Relaxed structures from a DFT study of N on S's site in ZnS (F-43m)

They can include metastable forms and reference structures, such as a clean host or a free molecule. Learned potentials proposed many of the starting structures, and made any amorphous part.

A periodic cell (NS107Zn108, charge -1), relaxed in HSE06:
216
Lattice="0 16.1704 0 -16.1704 0 0 0 0 16.1704" pbc="T T T"
Zn -5.355 -0.001 0.001
Zn -13.519 2.651 0.016
Zn -8.078 2.689 0.003
Zn -2.694 2.66 0.001
Zn -10.789 5.381 0.006
Zn -5.384 5.383 0.003
Zn -0.006 5.381 0.006
Zn -13.481 8.093 0.003
Zn -8.077 8.094 0.006
Zn -2.689 8.094 0.006
Zn -10.788 10.786 0.003
Zn -5.346 10.824 0.016
Zn -0.001 10.815 0.001
Zn -13.51 13.476 0.001
Zn -8.077 13.481 0.006
Zn -10.789 16.165 0.006
Zn -2.473 13.698 0.222
Zn -0.222 15.948 0.222
S -14.874 1.296 1.331
S -9.433 1.345 1.347
S -12.144 4.026 1.341
S -1.347 4.033 1.347
S -14.825 6.738 1.347
S -9.433 6.738 1.347
S -4.04 6.738 1.347
S -6.721 9.45 1.341
S -1.347 9.442 1.347
S -9.433 12.13 1.347
S -3.991 12.179 1.33
S -12.137 14.823 1.347
S -6.728 14.823 1.347
N -1.348 14.823 1.347
S -3.991 1.296 1.364
S -6.721 4.026 1.354
S -12.144 9.449 1.354
S -14.874 12.179 1.364
Zn -0.223 13.698 2.473
Zn -2.473 15.948 2.473
Zn -13.51 -0.001 2.694
Zn -10.788 2.689 2.692
Zn -5.346 2.651 2.679
Zn -0.001 2.66 2.694
Zn -13.481 5.382 2.692
Zn -8.077 5.381 2.689
Zn -2.689 5.381 2.689
Zn -10.789 8.094 2.689
Zn -5.384 8.093 2.692
Zn -0.006 8.094 2.689
Zn -13.519 10.824 2.679
Zn -8.078 10.786 2.692
Zn -2.694 10.815 2.694
Zn -10.789 13.481 2.689
Zn -5.355 13.477 2.694
Zn -8.077 16.165 2.689
S -12.135 1.342 4.037
S -6.729 1.343 4.038
S -1.364 1.296 3.991
S -14.828 4.036 4.037
S -9.433 4.039 4.039
S -4.038 4.034 4.038
S -12.131 6.738 4.039
S -6.734 6.738 4.039
S -1.347 6.738 4.04
S -14.828 9.441 4.038
S -9.433 9.436 4.039
S -4.037 9.44 4.037
S -12.136 12.133 4.038
S -6.73 12.133 4.037
S -1.33 12.179 3.991
S -14.874 14.806 3.991
S -9.433 14.823 4.04
S -3.991 14.84 3.991
Zn -2.679 2.651 5.346
Zn -0.016 10.824 5.346
Zn -13.519 13.491 5.346
Zn -5.346 16.155 5.346
Zn -0.001 -0.001 5.355
Zn -13.48 2.69 5.385
Zn -8.078 2.687 5.382
Zn -10.782 5.389 5.385
Zn -5.382 5.383 5.382
Zn -0.003 5.382 5.384
Zn -13.483 8.092 5.382
Zn -8.084 8.087 5.385
Zn -2.692 8.093 5.384
Zn -10.787 10.788 5.382
Zn -5.385 10.785 5.385
Zn -8.078 13.479 5.384
Zn -2.694 13.477 5.355
Zn -10.788 16.167 5.384
S -14.828 1.342 6.731
S -9.433 1.344 6.734
S -4.038 1.343 6.729
S -12.129 4.041 6.736
S -6.735 4.04 6.735
S -1.354 4.026 6.721
S -14.826 6.738 6.734
S -9.433 6.738 6.736
S -4.039 6.738 6.734
S -12.13 9.435 6.735
S -6.736 9.434 6.736
S -1.341 9.45 6.721
S -14.828 12.133 6.729
S -9.433 12.132 6.734
S -4.037 12.133 6.73
S -12.144 14.816 6.721
S -6.721 14.83 6.721
S -1.347 14.823 6.728
Zn -10.782 2.69 8.084
Zn -5.382 2.687 8.078
Zn -0.003 2.689 8.078
Zn -13.48 5.389 8.084
Zn -8.083 5.388 8.083
Zn -2.69 5.381 8.076
Zn -10.782 8.087 8.083
Zn -5.385 8.087 8.084
Zn -0.006 8.094 8.076
Zn -13.483 10.788 8.078
Zn -8.084 10.785 8.084
Zn -2.692 10.786 8.077
Zn -10.789 13.481 8.076
Zn -5.384 13.479 8.077
Zn -0.006 13.481 8.076
Zn -13.481 16.167 8.078
Zn -8.077 16.165 8.076
Zn -2.689 16.165 8.076
S -12.131 1.344 9.433
S -6.734 1.344 9.433
S -1.347 1.345 9.433
S -14.827 4.039 9.433
S -9.433 4.041 9.433
S -4.039 4.039 9.433
S -12.129 6.738 9.433
S -6.736 6.738 9.433
S -1.347 6.738 9.433
S -14.826 9.436 9.433
S -9.433 9.435 9.433
S -4.039 9.436 9.432
S -12.131 12.132 9.433
S -6.734 12.132 9.432
S -1.347 12.13 9.433
S -14.825 14.823 9.433
S -9.433 14.823 9.433
S -4.04 14.823 9.433
Zn -13.483 2.687 10.787
Zn -8.084 2.69 10.782
Zn -2.692 2.689 10.788
Zn -10.783 5.388 10.782
Zn -5.385 5.389 10.782
Zn -0.006 5.381 10.789
Zn -13.48 8.087 10.782
Zn -8.083 8.087 10.782
Zn -2.69 8.094 10.789
Zn -10.782 10.785 10.782
Zn -5.382 10.788 10.787
Zn -0.003 10.786 10.788
Zn -13.481 13.479 10.788
Zn -8.077 13.481 10.789
Zn -2.689 13.481 10.789
Zn -10.789 16.165 10.789
Zn -5.384 16.167 10.788
Zn -0.006 16.165 10.789
S -14.828 1.343 12.136
S -9.433 1.344 12.131
S -4.037 1.342 12.135
S -12.13 4.04 12.13
S -6.736 4.041 12.129
S -1.341 4.026 12.144
S -14.827 6.738 12.131
S -9.433 6.738 12.129
S -4.039 6.738 12.131
S -12.129 9.434 12.129
S -6.735 9.435 12.13
S -1.354 9.449 12.144
S -14.828 12.133 12.135
S -9.433 12.132 12.131
S -4.038 12.133 12.136
S -12.144 14.829 12.144
S -6.721 14.816 12.144
S -1.347 14.823 12.137
Zn -2.694 -0.001 13.51
Zn -10.787 2.687 13.483
Zn -5.385 2.69 13.48
Zn -0.016 2.651 13.519
Zn -13.483 5.383 13.483
Zn -8.084 5.389 13.48
Zn -2.692 5.382 13.481
Zn -10.782 8.087 13.48
Zn -5.382 8.092 13.483
Zn -0.003 8.093 13.481
Zn -13.48 10.785 13.48
Zn -8.078 10.788 13.483
Zn -2.679 10.824 13.519
Zn -10.788 13.479 13.481
Zn -5.346 13.491 13.519
Zn -0.001 13.476 13.51
Zn -13.519 16.154 13.519
Zn -8.078 16.167 13.481
S -12.136 1.343 14.828
S -6.731 1.342 14.828
S -14.828 4.034 14.828
S -9.433 4.039 14.826
S -4.037 4.036 14.828
S -12.131 6.738 14.826
S -6.734 6.738 14.826
S -1.347 6.738 14.825
S -14.828 9.44 14.828
S -9.433 9.436 14.826
S -4.038 9.441 14.828
S -12.135 12.133 14.828
S -6.729 12.133 14.828
S -9.433 14.823 14.825
S -1.331 1.296 14.874
S -1.364 12.179 14.874
S -14.874 14.839 14.874
S -3.991 14.806 14.874

A periodic cell (NS107Zn108, net moment 1 μB), relaxed in HSE06:
216
Lattice="0 16.1704 0 -16.1704 0 0 0 0 16.1704" pbc="T T T"
Zn -5.397 0.025 0.034
Zn -13.5 2.671 0.009
Zn -8.084 2.696 0.004
Zn -2.693 2.673 0.002
Zn -10.787 5.383 0.004
Zn -5.388 5.381 0.003
Zn -0.003 5.382 0.006
Zn -13.475 8.086 0.004
Zn -8.091 8.079 0.001
Zn -2.694 8.077 0.001
Zn -16.146 10.773 0.034
Zn -10.789 10.782 0.003
Zn -5.405 10.765 0.005
Zn -13.498 13.478 0.002
Zn -8.094 13.476 0.001
Zn -10.789 16.168 0.006
Zn -0.144 16.027 0.185
S -14.848 1.322 1.347
S -9.435 1.347 1.347
S -12.138 4.032 1.345
S -1.346 4.034 1.349
S -14.823 6.736 1.347
S -4.042 6.735 1.348
S -1.348 9.426 1.347
S -9.436 12.129 1.348
S -12.137 14.824 1.349
S -6.744 14.823 1.347
S -3.993 1.299 1.365
S -6.721 4.025 1.354
S -9.436 6.734 1.351
S -12.145 9.449 1.354
S -6.741 9.429 1.354
S -4.045 12.126 1.377
S -14.872 12.178 1.365
N -1.14 15.031 1.555
Zn -0.144 13.659 2.55
Zn -2.511 16.026 2.55
Zn -13.488 0.007 2.702
Zn -8.091 0.004 2.699
Zn -16.163 2.683 2.702
Zn -10.784 2.695 2.695
Zn -5.355 2.662 2.689
Zn -13.475 5.387 2.695
Zn -8.078 5.381 2.692
Zn -2.689 5.382 2.693
Zn -16.167 8.079 2.699
Zn -10.789 8.093 2.692
Zn -5.385 8.081 2.698
Zn -13.509 10.816 2.689
Zn -8.09 10.785 2.698
Zn -2.661 10.773 2.72
Zn -10.789 13.481 2.693
Zn -5.397 13.509 2.72
S -12.127 1.349 4.044
S -6.73 1.343 4.038
S -1.349 1.322 4.017
S -14.822 4.043 4.044
S -9.43 4.041 4.041
S -4.038 4.037 4.039
S -12.129 6.74 4.041
S -6.735 6.736 4.042
S -1.348 6.736 4.043
S -14.828 9.44 4.038
S -9.435 9.435 4.042
S -4.04 9.437 4.041
S -12.134 12.132 4.039
S -6.734 12.131 4.041
S -1.33 12.178 3.994
S -14.849 14.821 4.017
S -9.435 14.822 4.043
S -3.992 14.84 3.994
Zn -16.164 0.007 5.378
Zn -10.784 0 5.391
Zn -13.474 2.696 5.391
Zn -8.079 2.691 5.386
Zn -2.686 2.671 5.366
Zn -10.78 5.391 5.388
Zn -5.385 5.384 5.386
Zn 0 5.387 5.391
Zn -13.48 8.091 5.386
Zn -8.085 8.085 5.388
Zn -2.691 8.086 5.391
Zn -10.786 10.785 5.386
Zn -5.387 10.784 5.392
Zn -0.007 10.816 5.357
Zn -13.5 13.484 5.366
Zn -8.084 13.479 5.391
Zn -2.693 13.478 5.368
Zn -5.355 16.164 5.357
S -14.822 1.349 6.738
S -9.43 1.346 6.736
S -4.038 1.344 6.732
S -12.126 4.045 6.74
S -6.735 4.041 6.737
S -1.35 4.032 6.727
S -14.824 6.74 6.736
S -9.432 6.739 6.738
S -4.04 6.737 6.736
S -12.129 9.435 6.736
S -6.736 9.434 6.736
S -1.341 9.449 6.72
S -14.826 12.132 6.732
S -9.433 12.13 6.736
S -4.036 12.134 6.73
S -12.139 14.82 6.727
S -6.721 14.829 6.72
S -1.346 14.824 6.729
Zn -13.475 0 8.082
Zn -10.78 2.693 8.086
Zn -5.385 2.691 8.079
Zn 0 2.695 8.082
Zn -13.478 5.391 8.086
Zn -8.084 5.389 8.084
Zn -2.691 5.383 8.078
Zn -10.781 8.087 8.084
Zn -5.388 8.085 8.083
Zn -0.003 8.093 8.077
Zn -13.479 10.785 8.079
Zn -8.086 10.782 8.083
Zn -2.692 10.783 8.076
Zn -10.787 13.479 8.078
Zn -5.388 13.478 8.076
Zn -0.003 13.481 8.077
Zn -8.078 16.167 8.077
Zn -2.689 16.168 8.077
S -12.129 1.346 9.435
S -6.735 1.347 9.431
S -1.348 1.348 9.431
S -14.824 4.041 9.435
S -9.432 4.043 9.434
S -4.04 4.041 9.432
S -12.128 6.739 9.434
S -6.736 6.738 9.433
S -1.344 6.734 9.429
S -14.824 9.435 9.431
S -9.432 9.435 9.433
S -4.039 9.436 9.431
S -12.13 12.13 9.432
S -6.735 12.132 9.431
S -1.347 12.129 9.43
S -14.823 14.822 9.431
S -9.436 14.826 9.429
S -4.042 14.823 9.43
Zn -16.167 0.004 10.775
Zn -5.385 0.003 10.776
Zn -13.48 2.691 10.786
Zn -8.085 2.693 10.78
Zn -2.691 2.696 10.782
Zn -10.782 5.389 10.782
Zn -5.388 5.388 10.78
Zn -0.003 5.381 10.788
Zn -13.478 8.085 10.78
Zn -8.085 8.085 10.781
Zn -2.695 8.079 10.775
Zn -16.168 10.786 10.776
Zn -10.782 10.782 10.78
Zn -5.389 10.781 10.778
Zn -13.475 13.479 10.782
Zn -8.091 13.476 10.775
Zn -2.694 13.476 10.772
Zn -10.789 16.167 10.788
S -14.828 1.343 12.135
S -9.435 1.347 12.13
S -4.039 1.346 12.132
S -12.129 4.041 12.13
S -6.736 4.041 12.129
S -1.341 4.025 12.144
S -14.824 6.736 12.13
S -9.432 6.738 12.13
S -4.039 6.736 12.131
S -12.13 9.434 12.129
S -6.735 9.435 12.13
S -1.342 9.429 12.124
S -14.825 12.131 12.132
S -9.435 12.132 12.131
S -4.039 12.132 12.133
S -12.145 14.829 12.144
S -6.741 14.829 12.124
S -1.348 14.823 12.121
Zn -8.09 0.002 13.481
Zn -2.661 0.025 13.469
Zn -10.786 2.691 13.481
Zn -5.387 2.697 13.479
Zn -0.007 2.662 13.511
Zn -13.48 5.384 13.481
Zn -8.086 5.388 13.477
Zn -2.692 5.381 13.478
Zn -16.168 8.081 13.481
Zn -10.782 8.085 13.477
Zn -5.389 8.083 13.476
Zn -13.474 10.784 13.479
Zn -8.088 10.781 13.476
Zn -2.691 10.765 13.46
Zn -16.145 13.509 13.469
Zn -10.789 13.478 13.478
Zn -5.405 13.48 13.461
Zn -13.509 16.164 13.511
S -12.134 1.344 14.827
S -6.734 1.346 14.826
S -14.826 4.037 14.827
S -9.433 4.041 14.825
S -4.036 4.035 14.829
S -12.13 6.737 14.825
S -6.735 6.735 14.827
S -1.347 6.735 14.824
S -14.825 9.437 14.826
S -9.435 9.436 14.827
S -4.039 9.438 14.827
S -12.136 12.134 14.829
S -6.732 12.131 14.827
S -1.319 12.126 14.821
S -9.436 14.823 14.824
S -4.045 14.852 14.821
S -1.33 1.299 14.873
S -14.872 14.84 14.873
Zn -2.894 13.276 15.971

A periodic cell (NS107Zn108, charge +1), relaxed in HSE06:
216
Lattice="0 16.1704 0 -16.1704 0 0 0 0 16.1704" pbc="T T T"
Zn -10.763 0.015 0.001
Zn -13.545 2.611 0.012
Zn -8.107 2.722 0
Zn -16.161 5.38 0.001
Zn -10.825 5.374 0.005
Zn -5.362 5.384 -0.001
Zn -13.486 8.098 0.001
Zn -8.09 8.066 0.006
Zn -2.648 8.081 0.022
Zn -10.756 10.754 0.001
Zn -5.434 10.813 0.017
Zn -8.12 13.478 0.003
Zn -16.031 10.839 0.129
Zn -2.919 13.738 0.263
N -0.981 14.076 0.6
S -14.94 1.202 1.291
S -4.077 1.365 1.316
S -12.179 4.003 1.334
S -1.35 4.036 1.343
S -6.74 4.06 1.339
S -14.829 6.742 1.343
S -9.44 6.71 1.342
S -4.028 6.747 1.346
S -12.091 9.396 1.345
S -1.328 9.476 1.337
S -9.43 1.368 1.355
S -6.743 9.426 1.352
S -14.594 12.093 1.403
S -9.432 12.117 1.356
S -4.096 12.147 1.396
S -12.081 14.839 1.364
S -6.778 14.833 1.357
Zn -0.073 13.455 2.319
Zn -16.154 2.663 2.632
Zn -8.111 0.021 2.716
Zn -10.81 2.693 2.694
Zn -5.426 2.737 2.702
Zn -13.487 5.378 2.689
Zn -8.095 5.387 2.704
Zn -2.688 5.392 2.695
Zn -16.166 8.097 2.689
Zn -10.768 8.05 2.705
Zn -5.39 8.081 2.697
Zn -8.101 10.762 2.707
Zn -2.695 10.788 2.707
Zn -10.763 13.476 2.71
Zn -5.486 13.468 2.718
Zn -13.513 16.149 2.674
Zn -13.362 10.72 2.771
Zn -3.031 0.313 3.009
S -1.318 12.194 3.931
S -14.941 14.766 3.897
S -12.161 1.328 4.023
S -6.732 1.354 4.049
S -14.843 4.014 4.016
S -9.446 4.034 4.039
S -4.038 4.044 4.043
S -12.139 6.721 4.042
S -6.736 6.734 4.043
S -1.344 6.743 4.033
S -14.813 9.426 4.045
S -4.041 9.435 4.037
S -1.339 1.359 4.053
S -9.438 9.416 4.056
S -12.086 12.135 4.083
S -6.77 12.113 4.074
S -9.43 14.83 4.063
S -4.077 14.792 4.06
Zn -0.005 10.823 5.325
Zn -13.545 13.487 5.306
Zn -10.81 -0.001 5.388
Zn -5.426 0.006 5.432
Zn -13.488 2.683 5.378
Zn -8.097 2.7 5.396
Zn -2.693 2.729 5.424
Zn -16.166 5.384 5.369
Zn -10.788 5.382 5.393
Zn -5.39 5.395 5.397
Zn -13.477 8.072 5.397
Zn -8.083 8.077 5.399
Zn -2.689 8.088 5.386
Zn -10.765 10.77 5.422
Zn -5.388 10.772 5.395
Zn -8.107 13.476 5.417
Zn -2.645 13.451 5.371
Zn -16.154 16.108 5.358
S -14.843 1.322 6.709
S -9.446 1.344 6.729
S -4.038 1.348 6.739
S -12.145 4.033 6.728
S -6.737 4.043 6.738
S -1.336 4.051 6.746
S -14.832 6.729 6.733
S -9.437 6.731 6.739
S -4.034 6.743 6.738
S -12.134 9.424 6.744
S -6.732 9.43 6.745
S -1.336 9.458 6.703
S -14.836 12.135 6.71
S -4.024 12.131 6.715
S -12.179 14.81 6.698
S -1.35 14.818 6.731
S -9.437 12.127 6.766
S -6.74 14.815 6.755
Zn -8.095 0.009 8.082
Zn -2.688 0 8.087
Zn -16.166 2.674 8.079
Zn -10.788 2.698 8.077
Zn -5.39 2.702 8.091
Zn -13.483 5.386 8.081
Zn -8.086 5.392 8.087
Zn -2.692 5.395 8.09
Zn -10.783 8.079 8.089
Zn -5.384 8.085 8.089
Zn -0.001 8.1 8.065
Zn -13.489 10.786 8.067
Zn -8.084 10.774 8.092
Zn -2.686 10.778 8.067
Zn -16.161 13.476 8.075
Zn -10.825 13.481 8.069
Zn -5.362 13.474 8.08
Zn -13.487 16.164 8.073
S -12.139 1.347 9.415
S -6.736 1.348 9.429
S -1.344 1.338 9.438
S -14.832 4.038 9.424
S -9.437 4.044 9.426
S -4.034 4.044 9.437
S -12.139 6.735 9.43
S -6.73 6.739 9.434
S -1.331 6.736 9.431
S -14.833 9.441 9.433
S -9.432 9.428 9.435
S -4.027 9.442 9.438
S -12.152 12.126 9.433
S -6.728 12.137 9.419
S -1.347 12.131 9.424
S -14.829 14.818 9.436
S -9.441 14.817 9.405
S -4.028 14.821 9.441
Zn -10.768 0.01 10.746
Zn -5.39 0.002 10.776
Zn -13.477 2.702 10.767
Zn -8.083 2.704 10.772
Zn -2.689 2.691 10.783
Zn -10.783 5.394 10.774
Zn -5.384 5.394 10.78
Zn -0.001 5.37 10.795
Zn -13.484 8.082 10.777
Zn -8.082 8.085 10.78
Zn -2.683 8.064 10.759
Zn -16.157 10.815 10.768
Zn -10.791 10.778 10.769
Zn -5.406 10.79 10.755
Zn -13.486 13.476 10.793
Zn -8.09 13.482 10.761
Zn -2.648 13.497 10.776
Zn -16.166 16.164 10.792
S -4.041 1.342 12.129
S -14.813 1.351 12.12
S -9.438 1.361 12.111
S -12.134 4.049 12.119
S -6.732 4.05 12.125
S -14.833 6.739 12.136
S -9.432 6.74 12.123
S -4.027 6.743 12.137
S -12.135 9.428 12.123
S -6.717 9.433 12.128
S -1.325 9.439 12.133
S -9.419 12.119 12.104
S -4.056 12.177 12.127
S -12.091 14.821 12.091
S -6.743 14.827 12.121
S -1.336 4.009 12.153
S -14.848 12.139 12.169
S -1.328 14.813 12.171
Zn -2.991 10.516 13.211
Zn -13.362 0.076 13.415
Zn -10.756 13.476 13.449
Zn -8.101 0.012 13.457
Zn -2.695 0.012 13.483
Zn -0.005 2.63 13.518
Zn -10.765 2.727 13.465
Zn -5.388 2.7 13.467
Zn -13.489 5.372 13.481
Zn -8.084 5.396 13.469
Zn -2.686 5.372 13.473
Zn -16.157 8.073 13.51
Zn -10.791 8.074 13.473
Zn -5.407 8.059 13.485
Zn -13.461 10.783 13.478
Zn -8.097 10.766 13.461
Zn -5.434 13.492 13.508
Zn -16.03 13.605 13.533
S -12.086 1.388 14.83
S -6.77 1.379 14.808
S -14.836 4.015 14.83
S -4.024 4.021 14.826
S -9.437 4.071 14.822
S -12.152 6.739 14.821
S -6.728 6.724 14.832
S -1.347 6.73 14.826
S -9.419 9.409 14.814
S -14.848 9.475 14.833
S -12.065 12.099 14.794
S -6.765 12.129 14.824
S -9.432 14.832 14.812
S -14.593 14.879 14.788
S -4.097 14.872 14.842
S -1.319 1.237 14.888
S -4.057 9.432 14.872
S -0.949 12.799 15.493
Zn -2.645 2.676 16.147
Zn -0.072 15.795 16.15
Zn -5.486 0.023 16.163
Zn -13.354 13.462 16.157

A periodic cell (NS107Zn108, charge +2, net moment 1 μB), relaxed in HSE06:
216
Lattice="0 16.1704 0 -16.1704 0 0 0 0 16.1704" pbc="T T T"
Zn -13.489 2.712 -0.001
Zn -8.106 2.658 0
Zn -2.664 2.668 0.01
Zn -10.749 5.36 0.003
Zn -5.5 5.354 0.004
Zn -10.754 10.803 0
Zn -5.497 10.813 0.012
Zn -13.506 13.435 0.007
Zn -8.106 13.506 -0.001
Zn -16.158 16.163 0.003
Zn -10.82 16.165 0.001
Zn -5.367 16.162 0
Zn -16.019 5.393 0.218
N -0.637 8.775 0.689
S -9.442 1.316 1.347
S -14.827 1.354 1.342
S -4.032 1.354 1.349
S -12.088 4.004 1.343
S -1.345 4.063 1.348
S -14.881 12.046 1.329
S -4.068 12.138 1.312
S -12.161 14.802 1.344
S -6.738 14.838 1.34
S -1.348 14.822 1.346
S -6.771 4.008 1.366
S -14.579 6.704 1.408
S -9.431 6.726 1.357
S -4.142 6.68 1.414
S -6.779 9.437 1.351
S -12.072 9.456 1.37
S -9.424 12.151 1.356
Zn -16.123 8.052 2.508
Zn -2.69 0.002 2.7
Zn -16.156 2.687 2.706
Zn -10.764 2.659 2.709
Zn -5.391 2.681 2.706
Zn -8.109 5.372 2.716
Zn -2.678 5.366 2.735
Zn -10.754 8.086 2.718
Zn -5.498 8.098 2.728
Zn -13.469 10.779 2.693
Zn -8.111 10.804 2.719
Zn -16.155 13.475 2.658
Zn -10.794 13.483 2.699
Zn -5.424 13.516 2.7
Zn -13.479 16.168 2.695
Zn -8.09 16.167 2.706
Zn -13.339 5.316 2.783
Zn -3.027 11.099 3.014
S -1.319 6.798 3.948
S -12.136 1.336 4.048
S -6.735 1.341 4.048
S -1.346 1.351 4.039
S -14.811 4.038 4.045
S -4.045 4.041 4.047
S -14.882 9.415 3.96
S -12.138 12.126 4.04
S -6.727 12.132 4.046
S -14.833 14.809 4.03
S -9.437 14.82 4.046
S -4.036 14.82 4.042
S -9.44 4.025 4.06
S -12.08 6.746 4.087
S -6.767 6.722 4.072
S -9.424 9.441 4.065
S -4.069 9.398 4.053
S -1.33 12.139 4.053
Zn -16.164 5.42 5.347
Zn -13.507 8.093 5.349
Zn -16.163 0 5.382
Zn -5.389 0.001 5.398
Zn -13.473 2.683 5.404
Zn -8.083 2.684 5.402
Zn -2.689 2.692 5.396
Zn -10.761 5.377 5.43
Zn -5.393 5.383 5.403
Zn -8.106 8.084 5.42
Zn -2.652 8.071 5.388
Zn -16.155 10.744 5.39
Zn -10.794 10.785 5.398
Zn -5.424 10.786 5.431
Zn -13.479 13.474 5.389
Zn -8.09 13.482 5.397
Zn -2.691 13.51 5.425
Zn -10.784 16.166 5.398
S -14.829 1.346 6.739
S -9.436 1.344 6.743
S -4.035 1.349 6.739
S -12.135 4.037 6.749
S -6.734 4.039 6.745
S -1.336 4.065 6.708
S -14.831 6.746 6.718
S -4.024 6.741 6.718
S -12.161 9.43 6.716
S -1.348 9.431 6.736
S -14.833 12.116 6.724
S -9.437 12.131 6.734
S -4.036 12.127 6.735
S -12.139 14.822 6.736
S -6.734 14.824 6.739
S -1.334 14.83 6.745
S -9.437 6.738 6.768
S -6.738 9.425 6.753
Zn -13.479 0.001 8.086
Zn -8.085 0.001 8.086
Zn -2.693 0.001 8.086
Zn -16.168 2.712 8.071
Zn -10.783 2.689 8.092
Zn -5.388 2.69 8.086
Zn -13.486 5.393 8.075
Zn -8.089 5.38 8.091
Zn -2.688 5.384 8.066
Zn -16.158 8.089 8.077
Zn -10.82 8.087 8.079
Zn -5.367 8.085 8.077
Zn -13.479 10.781 8.082
Zn -8.09 10.792 8.081
Zn -2.69 10.785 8.087
Zn -16.163 13.468 8.085
Zn -10.784 13.483 8.08
Zn -5.388 13.483 8.086
S -6.732 1.35 9.434
S -1.327 1.339 9.423
S -12.14 1.352 9.436
S -9.436 4.04 9.439
S -4.028 4.047 9.433
S -14.835 4.057 9.441
S -12.156 6.737 9.442
S -6.731 6.747 9.415
S -1.347 6.741 9.421
S -14.827 9.428 9.439
S -9.442 9.433 9.401
S -4.032 9.434 9.438
S -12.136 12.134 9.421
S -6.735 12.134 9.426
S -1.346 12.125 9.436
S -14.829 14.825 9.431
S -9.436 14.829 9.429
S -4.035 14.825 9.434
Zn -2.688 2.655 10.74
Zn -5.419 5.388 10.737
Zn -8.106 8.086 10.743
Zn -10.764 10.795 10.743
Zn -10.783 0.007 10.774
Zn -5.388 0.001 10.775
Zn -13.485 2.695 10.78
Zn -8.088 2.691 10.776
Zn -16.163 5.427 10.767
Zn -10.796 5.385 10.772
Zn -13.489 8.085 10.797
Zn -2.663 8.096 10.753
Zn -16.156 10.792 10.772
Zn -5.391 10.791 10.766
Zn -13.472 13.489 10.768
Zn -8.083 13.488 10.769
Zn -2.689 13.481 10.777
Zn -16.168 16.157 10.797
S -4.028 1.348 12.132
S -14.835 1.357 12.142
S -9.436 1.354 12.125
S -12.147 4.047 12.132
S -6.718 4.04 12.125
S -1.325 4.031 12.115
S -9.421 6.728 12.102
S -4.061 6.779 12.121
S -12.087 9.428 12.088
S -1.344 9.433 12.147
S -6.771 9.451 12.092
S -14.811 12.131 12.122
S -9.439 12.146 12.11
S -4.045 12.132 12.126
S -12.135 14.835 12.122
S -6.734 14.831 12.124
S -14.871 6.758 12.191
S -1.336 14.793 12.15
Zn -3.036 5.056 13.141
Zn -10.749 8.088 13.445
Zn -5.5 8.089 13.439
Zn -13.338 10.869 13.4
Zn -8.089 0.006 13.465
Zn -16.163 2.682 13.512
Zn -10.796 2.688 13.47
Zn -5.419 2.652 13.473
Zn -13.465 5.401 13.486
Zn -8.106 5.367 13.452
Zn -16.02 8.303 13.479
Zn -8.109 10.801 13.457
Zn -2.677 10.82 13.451
Zn -16.164 13.432 13.505
Zn -10.761 13.515 13.461
Zn -5.393 13.489 13.468
Zn -13.486 16.161 13.478
Zn -2.688 16.152 13.469
S -6.731 1.329 14.832
S -1.347 1.336 14.826
S -12.156 1.357 14.822
S -9.421 4.017 14.812
S -14.871 4.106 14.842
S -12.059 6.71 14.795
S -6.769 6.733 14.818
S -9.431 9.443 14.811
S -14.577 9.494 14.788
S -4.142 9.499 14.765
S -12.08 12.173 14.831
S -6.766 12.157 14.807
S -14.831 14.804 14.83
S -4.024 14.803 14.826
S -9.437 14.854 14.823
S -4.061 4.036 14.864
S -1.319 12.033 14.883
S -0.929 7.608 15.691
Zn -3.196 7.98 16.066
Zn -16.12 10.593 16.137
Zn -13.317 8.077 16.162
Zn -8.128 8.084 16.169
Zn -2.651 13.473 16.156
